{"compound": "NbNiSi₃", "space_group": "#65", "system": "under uniaxial strain of -1.6% in the [001] direction", "method": "DFT-PBEsol", "atomic volume [Å³ per atom]": 14}
{"compound": "KNa4Cl5", "space_group": "Immm", "method": "DFT-r2SCAN", "incompressibility [GPa]": 25}
{"compound": "PbNiBiF", "space_group": "#129", "system": "under uniaxial strain of +0.75% in the [001] direction", "method": "DFT (LDA)", "remark": "doubtful: the k-mesh, or the interpolation on it, may be too coarse", "DOS within ~0.2 eV of EF [states/eV per atom]": 0.633}
{"compound": "TiNbSnS6", "space_group": "P-31c", "method": "HSE06+D3(BJ)", "remark": "doubtful: it includes the strain energy of another functional's geometry", "E_f [eV atom⁻¹]": -1.0}
{"compound": "PbGe₃", "space_group": "#115", "system": "in the unit cell of SnGe₃", "method": "DFT-r2SCAN", "average nearest-neighbor distance [Å]": 2.517, "mean Pb-site bond distance (CN = 4) [Å]": 2.648}
{"compound": "ordered Ga₀.₅Al₁.₅NAs", "space_group": "#8", "system": "-1.5% biaxial strain in (010), no Poisson relaxation", "method": "DFT-PBEsol", "DOS within ~0.2 eV of EF [states/eV per atom]": 0.024, "strain energy Es [meV/atom]": 4.734, "⟨σ∥⟩ (tension positive) [GPa]": -3.289}
{"compound": "Ni₅GaP", "space_group": "#123", "method": "DFT-PBEsol", "DOS within ~0.2 eV of EF [states/eV per atom]": 0.179}
{"compound": "C₁₈H₁₆S₂", "space_group": "#14", "system": "P = 3 GPa", "method": "r2SCAN+rVV10", "theoretical band-gap energy [eV]": 2.6}
{"compound": "Pd₃Cd₄", "space_group": "#71", "method": "MACE-MPA-0 (machine-learned potential)", "atomic volume [Å³ per atom]": 18}
{"compound": "ordered MoS₀.₂₅Se₁.₅Te₀.₂₅", "space_group": "#8", "method": "TASK", "average electron effective mass [m_0]": 0.66}
{"compound": "Fe₂InS₂", "space_group": "#139", "method": "DFT-r2SCAN", "DOS within ~0.2 eV of EF [states/eV per atom]": 0.322}
{"compound": "Co₂Au₃In₂Bi", "space_group": "#25", "system": "P = 8 GPa", "method": "PBEsol+DMFT", "long-time d-shell moment in the paramagnet (maximum over sites) [Bohr magnetons]": 0.854, "largest unscreened (instantaneous) d-shell local moment [Bohr magnetons]": 1.558, "m*/m_band": 2.367}
{"compound": "GaSF", "space_group": "#38", "method": "r2SCAN+D3(BJ)", "remark": "doubtful: two programs disagree under rev-vdW-DF2", "atomic volume [Å³ per atom]": 18}
{"compound": "Zr₃NbGa₂C₂", "space_group": "#187", "method": "DFT-r2SCAN", "ρ [g/cm3]": 6.756, "average nearest-neighbor distance [Å]": 2.427, "unit cell dimension a [Å]": 3.276, "c-axis lattice parameter [Å]": 28.03}
{"compound": "Ni₂Cu", "space_group": "#164", "system": "+1.5% biaxial strain in (0001), no Poisson relaxation", "method": "PBEsol+DMFT", "long-time d-shell moment in the paramagnet (maximum over sites) [Bohr magnetons]": 0.303, "largest unscreened (instantaneous) d-shell local moment [Bohr magnetons]": 1.023, "m*/m_band": 2.258}
{"compound": "VMnIrNi", "space_group": "#47", "method": "DFT-PBEsol", "remark": "doubtful", "DOS within ~0.2 eV of EF [states/eV per atom]": 0.792, "mean carrier speed at the Fermi energy [10⁵ m/s]": 3.249, "near-EF spin polarization [%]": 3.77, "maximum local spin moment [Bohr magnetons]": 1.882, "MAE (positive for easy axis) [meV/atom]": -0.337, "MAE density (easy axis if positive) [MJ/m³]": -4.493}
{"compound": "Ga₂Al₂B₃P₇", "space_group": "#160", "method": "DFT (LDA)", "remark": "doubtful: it includes the strain energy of another functional's geometry", "E_f [eV atom⁻¹]": -0.2}
{"compound": "ordered CaBiO₂I₀.₂₅Br₀.₇₅", "space_group": "#8", "system": "-1.5% biaxial strain in (010), no Poisson relaxation", "method": "DFT-r2SCAN", "orientationally averaged effective hole mass (harmonic average) [m_0]": 1.707, "strain energy Es [meV/atom]": 3.608, "⟨σ∥⟩ (tension positive) [GPa]": -1.700}
{"compound": "NbPt", "space_group": "#10", "method": "BEEF-vdW", "DOS within ~0.2 eV of EF [states/eV per atom]": 0.605}
{"compound": "ordered RhIn₀.₂Al₀.₈", "space_group": "#123", "method": "r2SCAN+SOC", "DOS within ~0.2 eV of EF [states/eV per atom]": 0.263}
{"compound": "Y₂Mn₃NiSi₄", "space_group": "#115", "method": "SevenNet-l3i5 (machine-learned potential)", "elastic constant C44 [GPa]": 66.45, "νH": 0.288, "polycrystalline P-wave velocity [km s⁻¹]": 6.061, "transverse wave speed cT in a polycrystalline solid [km s⁻¹]": 3.308, "ΘD (elastic) [K]": 439.8}
{"compound": "YCoMn", "space_group": "#51", "method": "DFT-r2SCAN", "remark": "without LO-TO splitting", "highest Γ-point phonon frequency [1/cm]": 378}
{"compound": "MgZnO2", "space_group": "Pmmn", "method": "DFT-PBEsol", "lowest Γ-point phonon frequency excluding acoustic modes (imaginary reported as negative) [1/cm]": 132.2, "average high-frequency dielectric constant": 4.099, "direction-averaged n(0)": 2.025}
{"compound": "Mo4W5", "space_group": "C2/m", "system": "-1% biaxial strain in the (001) plane", "method": "DFT-r2SCAN", "atomic volume [Å³ per atom]": 16}